rev-vdW-DF2 gives the (100) face of tungsten with one aluminum atom incorporated substitutionally in its first atomic layer a height of the aluminum atom over the uppermost atoms of the pristine surface of 0.12 Å, an Al off-centering distance of 0.28 Å, an Al–W nearest-neighbour distance of 2.76 Å, a net Bader charge of Al of 0.71 e and a max. host atom displacement of 0.27 Å.